First-principles data

At the LAK on r²SCAN geometries level, a Ga atom (bonded to 4 O; 3.54 Å from the defect) at an O vacancy (charge +2; the missing O was bonded to 2 Ga and 1 Zn; nearest metals Ga at 2.0 Å, Zn at 2.1 Å, Zn at 2.7 Å, Ga at 3.2 Å and Ga at 3.2 Å) in amorphous In-Ga-Zn oxide (In:Ga:Zn = 2:3:1) (remark: such values missed their lab check; a learned potential made the glass; includes a lasting rearrangement of the glass) shows a NQCC C_Q for Ga-71 of 19.3 MHz.
At the HSE06 on r²SCAN geometries level, a Ga atom (bonded to 5 O at 1.81 to 2.11 Å) in a-GaZnO (Ga:Zn = 5:1) (quenched structure 8, no defects) (remark: such values missed their lab check; a learned potential made the glass) shows a NQCC C_Q for Ga-71 of -21.1 MHz.
According to LAK on r²SCAN geometries, a Ga atom (bonded to 4 O; 3.41 Å from the defect) at an O vacancy holding one H (charge -1; as H on metal; the missing O was bonded to 1 In and 2 Ga; nearest metals Ga at 1.8 Å, In at 2.1 Å, Ga at 2.1 Å, Ga at 3.4 Å and Ga at 3.6 Å) in a-InGaO (In:Ga = 1:5) (remark: such values missed their lab check; a learned potential made the glass; metals trap two of the electrons, and in HSE06 such forms are almost never as stable as charge +1) has a NQCC C_Q for Ga-71 of -21.5 MHz.
According to LAK on r²SCAN geometries, a Ga atom (bonded to 4 O; 3.72 Å from the defect) at interstitial H (charge +1; as a hydroxyl; nearest metals Ga at 2.4 Å, Zn at 2.5 Å, Zn at 2.6 Å, Ga at 2.7 Å and Ga at 3.0 Å) in a-GaZnO (Ga:Zn = 2:1) (remark: such values missed their lab check; a learned potential made the glass; includes a lasting rearrangement of the glass) has a NQCC C_Q for Ga-71 of 8.1 MHz.